Computed values

| crystal | symmetry | system | functional | remark | defect formation enthalpy ΔHf [eV] |
|---|---|---|---|---|---|
| FeIr6Pt | P4/mmm | V_Fe^{×} defect, 32-atom simulation cell, with respect to the elemental phases | SevenNet-0 (machine-learned potential) | - | 1.33 |
| ordered Mg0.5Cd0.5S | P3m1 | V_Mg^{×} defect (site 2 of 3), 48-atom simulation cell, with respect to the elemental phases | DFT-r2SCAN | - | 6.53 |
| Ag5In4 | P-1 | neutral In vacancy (next to 9 Ag and 3 In), 36-atom cell, In-rich | DFT-PBEsol | - | 0.58 |
| Cs3Na3As2 | R-3m | neutral Li interstitial, 32-atom cell, from the pure elements | r2SCAN+D3(BJ) | - | 0.36 |
| ScTiAl6 | P4/mmm | Sc_Al^{×} defect (next to 8 Al and 4 Ti), 32-atom simulation cell, with respect to the elemental phases | PET-OMat-S (machine-learned potential) | - | 0.31 |
| Ba2ZrTiO6 | P4mm | Zr_i^{×} defect, 30-atom simulation cell, with respect to the elemental phases | MACE-MPA-0 (machine-learned potential) | - | 5.42 |
| Sn2HfF8 | - | V_Sn^{×} defect in a sheet, 33-atom simulation cell, with respect to the elemental phases | r2SCAN+D3(BJ) | - | 2.47 |
| InGa5Al2N8 | C222 | N_Ga^{×} defect (site 2 of 3), 32-atom simulation cell, with respect to the elemental phases | MS-PBEl | doubtful: it includes the strain energy of another functional's geometry | 6.97 |